Q: What does r2SCAN+rVV10 give for the (101) surface of defect chalcopyrite CdGa2Se4 in I-4?
A: The γ$_{surf}$ is 0.59 J m⁻².

Task: estimate the LDA result for a (011)-oriented surface of Mo$_{5}$Cr$_{11}$ in Pm, no. 6 (NM calculation).
Answer: γ$_{surf}$ 3.29 J m⁻²

Q: What does r2SCAN+rVV10 give for the (010) surface of arsenopyrite-type RuSbTe in P21/c?
A: The γ$_{surf}$ is 1.26 J m⁻².

Q: What does r2SCAN give for a (11$\bar{1}$)-oriented surface of NaFe$_{2}$Mo$_{2}$O$_{8}$(OH)·H$_{2}$O in Cm, no. 8 (remark: may be polar)?
A: The γ$_{surf}$ is 0.53 J m⁻².

Q: What does r2SCAN+rVV10 give for a (01$\bar{1}$5)-oriented surface of MgZr$_{2}$ in R$\bar{3}$m, no. 166?
A: The γ$_{surf}$ is 1.53 J m⁻².

Q: What does r2SCAN+rVV10 give for a (121)-oriented surface of CdZnSn$_{2}$As$_{4}$ in I$\bar{4}$, no. 82?
A: The γ$_{surf}$ is 0.77 J m⁻².

Task: estimate the r2SCAN+D4 result for a (20$\bar{1}$)-oriented surface of Ga$_{2}$AlTe$_{3}$ in C2/m, no. 12.
Answer: γ$_{surf}$ 0.10 J m⁻²

Q: What does r2SCAN give for a (21$\bar{3}$1)-oriented surface of ThMn$_{2}$Co$_{3}$ in P6/mmm, no. 191?
A: The γ$_{surf}$ is 1.82 J m⁻².

Q: What does r2SCAN give for the (001) surface of InCrCl6 in C2?
A: The γ$_{surf}$ is 0.02 J m⁻².

Q: What does r2SCAN give for a (001)-oriented surface of Sc$_{2}$Mn$_{3}$Al in C2, no. 5?
A: The γ$_{surf}$ is 1.74 J m⁻².

Q: What does r2SCAN give for a (210)-oriented surface of Nb$_{5}$Ga$_{3}$ in I4/mcm, no. 140?
A: The γ$_{surf}$ is 2.41 J m⁻².

Task: estimate the r2SCAN result for a (4$\bar{3}$$\bar{1}$1)-oriented surface of CdAl$_{2}$O$_{4}$ in R$\bar{3}$, no. 148 (remark: perhaps lowered by a distortion).
Answer: γ$_{surf}$ 1.44 J m⁻²

Task: estimate the r2SCAN result for a (310)-oriented surface of Ti$_{5}$ON$_{4}$ in I4/m, no. 87.
Answer: γ$_{surf}$ 1.50 J m⁻²

Task: estimate the r2SCAN result for a (101)-oriented surface of FeCrTeO$_{6}$ in P$\bar{4}$2$_{1}$m, no. 113.
Answer: γ$_{surf}$ 1.44 J m⁻²

Q: What does r2SCAN+rVV10 give for a (111)-oriented surface of RuAuBe$_{2}$ in Fm$\bar{3}$m, no. 225?
A: The γ$_{surf}$ is 3.00 J m⁻².

Q: What does r2SCAN give for a (0001)-oriented surface of BaPbTeO$_{6}$ in P312, no. 149?
A: The γ$_{surf}$ is 0.73 J m⁻².

Q: What does r2SCAN+rVV10 give for a (10$\bar{1}$2)-oriented surface of BiIn$_{3}$Te$_{2}$ in P$\bar{3}$m1, no. 164 (remark: perhaps lowered by a distortion)?
A: The γ$_{surf}$ is 0.58 J m⁻².

Q: What does r2SCAN give for the (110) surface of α-PbO2-type GeO2 in Pbcn?
A: The γ$_{surf}$ is 1.44 J m⁻².

Q: What does r2SCAN+D4 give for a (010)-oriented surface of ZrBi in Cmcm, no. 63?
A: The γ$_{surf}$ is 0.80 J m⁻².

Task: estimate the r2SCAN+rVV10 result for a (011)-oriented surface of PbGa$_{2}$O$_{4}$ in Ama2, no. 40 (remark: may be polar).
Answer: γ$_{surf}$ 1.20 J m⁻²

Task: estimate the r2SCAN result for the (301) surface of PtAg8 in I4/mmm.
Answer: γ$_{surf}$ 1.01 J m⁻²

Q: What does r2SCAN+rVV10 give for a (10$\bar{1}$7)-oriented surface of InSiTe$_{3}$ in R$\bar{3}$, no. 148?
A: The γ$_{surf}$ is 0.26 J m⁻².

Task: estimate the r2SCAN+rVV10 result for the (012) surface of InGaAsP in I212121.
Answer: γ$_{surf}$ 0.83 J m⁻²

Q: What does r2SCAN give for a (101)-oriented surface of Au2Si2Tb in I4/mmm?
A: The γ$_{surf}$ is 1.14 J m⁻².